near-interface Ge dangling bond backed by three Ge, Al2O3 on Ge(001), 0.7 Å into the Ge from interface 1, the upper (001) face of Ge against Al2O3, total charge 0, reaction: Ge-H + H′2 → Ge-H′ + HH′ / RPBE (remark: one path at one site in one model; an end point may not be fully relaxed; more than one step, with one saddle converged; HSE06 and r2SCAN have different tops; not checked against measurements) / reverse barrier: 0.81 eV
Si dangling bond backed by O_2Ge in the interface region of SiO2 on the Ge(001) substrate, 1.1 Å into the amorphous SiO2 from interface 2, total charge +1, reaction: Si-H → bare Si + H in a nearby bond / HISS (remark: one path at one site in one model; a route with other bond changes is lower; the climb out of an intermediate well exceeds this barrier; more than one step, with one saddle converged; the same calculation in HSE06 missed its lab check) / reverse barrier: 0.34 eV
α-cristobalite SiO2(101) with 4.9 single silanols per nm², reaction O-SiH(NMe2)2* + NH3 → O-SiH(NH2)(NMe2)* + HNMe2 (co-reactant's ligand exchange; following O-H* + SiH(NMe2)3 → O-SiH(NMe2)2* + HNMe2; the grafted Si is bonded to one O of the surface), 1.63 nm² cell / r2SCAN+rVV10 (remark: this method missed its lab check on barriers; a higher saddle may lie on the way; the saddle covers only a later part of the step; the saddle covers only part of the step; the saddle may be that of another motion) / reverse barrier (from the adsorbed products): 0.54 eV
hydroxylated α-Al2O3(1-102), with 4.1 terminal OH and 4.1 bridging OH per nm², etch step *Al + *OH + HF(g) + NH3(g) → *Al-F + H2O(g) + NH3(g) (HF turning OH into H2O, with NH3 as the proton's relay), 1.22 nm² cell / rev-vdW-DF2//r2SCAN+rVV10 (remark: not checked against measurements; a barrierless path may exist; a higher saddle may lie on the way; the saddle covers only a later part of the step; the saddle covers only part of the step) / reverse barrier (from the adsorbed products): 0.46 eV
bixbyite In2O3(111) fluorinated to 10.1 F nm⁻², etch step *InF4 + HCl(g) → *InF4-Cl + H (on 1 F) (HCl splitting its H-Cl bond), 1.78 nm² surface cell / rev-vdW-DF2//r2SCAN+rVV10 (remark: not checked against measurements; a barrierless path may exist; other bonds change too; the product isn't quite the equation's; the surface has many forms, and lower ones may exist) / reverse barrier: 0.34 eV